Simulation summary

[DFT-r2SCAN] regular O atom near the interface of amorphous Al2O3 on β-Ga2O3(-201), 5.0 Å into the amorphous Al2O3 from interface 1, total charge +1, reaction: O-H → H on another O, sought towards the channel's middle (remark: one path at one site in one model; not checked against measurements): forward barrier = 1.02 eV
[HISS] monoclinic hafnium dioxide, pair made of substitutional zirconium on the hafnium site and a missing oxygen atom, 4-fold Hf-coordinated O site, mean distance 2.20 Å, total magnetic moment 0 μB for q = 0 and 1 μB for q = -1 (remark: the host also self-traps holes; such values missed their lab check): vertical emission energy if radiative (hole capture at charge -1) = 4.99 eV
[scalar-relativistic MP2] pair of neutral H and La atoms in vacuum, vs. E_cm, classical scattering on the repulsive part of V(r), lowest state found (remark: not checked against measurements; less sure, as one determinant describes the pair poorly): momentum-transfer cross section (at 3000 eV) = 0.0738 Å²
[rev-vdW-DF2] Ge substituting for one Cu atom at a depth of 3.6 Å in Cu(100): height of Ge above the clean surface's top atoms = -3.53 Å, displacement of Ge from the lattice site = 0.03 Å, distance from Ge to the nearest Cu = 2.57 Å, Bader charge of Ge = 0.03 e, largest displacement of a host atom = 0.08 Å
[ωB97X-D3(BJ)] gaseous Ru(EtCp)Me(CO)2⁺, doublet, cation of: dicarbonyl(ethylcyclopentadienyl)(methyl)ruthenium: Hirshfeld spin population on the methyl ligand = 0.03, lowest Hirshfeld spin population on one carbonyl ligand = 0.07, highest Hirshfeld spin population on one carbonyl ligand = 0.08
[scalar-relativistic LDA] pair of neutral Co and Pt atoms in vacuum, lowest electronic state found, head-on collision, vs. center-of-mass energy (remark: not checked against measurements): distance of closest approach (at 300 eV) = 0.860 Å, distance of closest approach (at 1000 eV) = 0.650 Å, distance of closest approach (at 3000 eV) = 0.4751 Å
[DFT (LDA)] antipolar Pbca Hf0.5Zr0.5O2 co-doped with 12.5% Al and 6.25% Ti on the cation sublattice and charge-compensated by 3.12% vacancies on the O sublattice, zero pressure, one Hf13Zr13Al4Ti2O62 SQS (remark: not checked against measurements; a more distorted form of the stress-free polar phase is lower): energy relative to the polar Pca21 phase = 1.8 meV per formula unit
[r2SCAN+rVV10] ClF3 adsorbed on Si0.5Ge0.5(100) with OH on the Si and H on the Ge of each dimer, on alternate sides of the row, coverage 0.82 per nm², reacted: split into Cl (on Si) and 3 × F (on Si), 3 Cl-F bonds opened (remark: not checked against measurements; one random arrangement of the alloy; other products may be lower): reactive adsorption energy from the gas (negative if exothermic) = -11.49 eV
[DFT-PBEsol] O site occupied by N in a stack of amorphous Al2O3 between two TiN(001) contacts, 2.1 Å from the terminating plane of the electrode at interface 1, local bonding 3 Al + 1 Ti, density per area 8.6×10¹³ cm⁻² (remark: one site in one model; includes a wider rearrangement of the stack; only its sign was checked against measurements): shift of the electron barrier (positive if the effective work function rises) = 0.17 eV
[ωB97M-V/SMD//B3LYP-D4 with no outer waters] [Sr(SO4)(H2O)7] species in an aqueous medium, dodecahedral, singlet, ligand bound by 1 sulfuryl O; ligand, in any protonation state: sulfate: Wiberg bond order from Sr to the ligand's sulfuryl O = 0.05, lowest Wiberg bond order from Sr to water = 0.04, highest Wiberg bond order from Sr to water = 0.06
[binary-encounter-Bethe (BEB) theory on Hartree-Fock orbitals with an ωB97M-V threshold] gaseous Sn(OH)2, name: dihydroxotin (remark: not checked against measurements): electron-impact ionization rate coefficient (Maxwellian electrons, kT = 2 eV) = 1.8e-16 m³/s, electron-impact ionization rate coefficient (Maxwellian electrons, kT = 3 eV) = 1.5e-15 m³/s, electron-impact ionization rate coefficient (Maxwellian electrons, kT = 5 eV) = 9.5e-15 m³/s, electron-impact ionization rate coefficient (Maxwellian electrons, kT = 10 eV) = 4.9e-14 m³/s
[r2SCAN+rVV10] P21/c HfO2 with 6.25% of the cations replaced by Ca, charge-balanced by O vacancies at 3.12% site concentration, zero pressure, one Hf30Ca2O62 SQS: mean Bader charge of Ca = 1.57 e, mean Bader charge of Hf = 2.72 e, mean Bader charge of O = -1.36 e
[DFT-r2SCAN] amorphous InGaZnO4 (cooled at 3 K/ps), O atom (bonded to 2 In, 1 Ga and 1 Zn; 3.38 Å from the defect) at an O vacancy (charge 0; the missing O was bonded to 3 In; nearest metals In at 1.7 Å, In at 2.1 Å, In at 2.4 Å, Ga at 2.9 Å and Ga at 3.5 Å) (remark: not checked against measurements; a learned potential made the glass; with the core hole its sign may differ): initial-state O 1s binding-energy shift (relative to its element's mean in the defect-free film) = 0.37 eV, initial-state O 1s binding-energy shift (relative to the same atom without the defect) = 0.19 eV
[harmonic transition-state theory on optB88-vdW//rev-vdW-DF2] cleavage of one I atom from adsorbed ScI3 to form ScI2* and I* on the Sc/Si termination of ScSi(010) (axes chosen so that c < a < b) (remark: the same calculation in rev-vdW-DF2 missed its lab check on barriers; the program warned about an electronic state): log10 of the backward rate constant in s⁻¹ (300 °C, per site at unit coverages) = 9.5
[transition-state theory on rev-vdW-DF2//r2SCAN+rVV10] bare Ru(0001), bis(acetylacetonato)dicarbonylruthenium adsorbed on a full inhibitor layer of aniline (bound by aniline → C6H6N* + ½ H2; 1.9 per nm²), 1.57 nm² cell, gas at 10 Pa (remark: not checked against measurements; with estimated vibrations): log10 of the equilibrium fractional coverage by the intact molecule, ignoring reactions (250 °C) = 0.0
[DFT-PBEsol] polar orthorhombic (Pca21) ZrO2 with Ga on 6.25% of the cation sites and compensating vacancies on 1.56% of the O sites, (111) film at 0% biaxial strain, one quasi-random Zr30Ga2O63 cell, single domain, axis 1 the long one and 3 along the polarization as counted from fluorite (remark: not checked against measurements): elastic constant C11 = 315 GPa, elastic constant C22 = 366 GPa, elastic constant C33 = 372 GPa, elastic constant C23 = 128 GPa, elastic constant C13 = 103 GPa, elastic constant C12 = 129 GPa